First-principles data

Compound; Symmetry; Case; Theory; Remark; Isotropic ⁷³Ge hyperfine constant [MHz]; ⁷³Ge axial hyperfine parameter b (defined by A∥ = a + 2b) [MHz]
zinc blende SiGe; F-43m, No. 216; P-P pair (P_Ge–P_Si), an ordered alloy, charge +1, spin 1/2, about C3v symmetry, nucleus: Ge with 1 P at 2.38 Å and 3 Si at 2.39 to 2.41 Å, 2.38 Å from the atom with the most spin, mean of 3 alike; DD-PBE0 on HSE06 geometries; the isotropic part lacks core polarization; 0.52; -0.86
diamond-cubic Ge; Fd-3m; vacancy of Ge next to interstitial F, at the measured lattice, charge 0, spin 1/2, about Cs symmetry, nucleus: Ge with 4 Ge at 2.44 to 2.47 Å, 6.08 Å from the atom with the most spin, mean of 2 alike; hybrid DFT (HSE06); "sensitive to the k-mesh; the isotropic part lacks core polarization"; -15.4; -0.70
α-quartz GeO2; P3_121, No. 152; Al-F pair (Al_Ge–F_O), charge +1, spin 1/2, about C1 symmetry, nucleus: Ge with 4 O at 1.72 to 1.84 Å, 1.84 Å from the atom with the most spin; PBEsol on HSE06 geometries; "HSE06, which gave the structure, may spread the hole too far; the isotropic part lacks core polarization"; 9.38; 0.24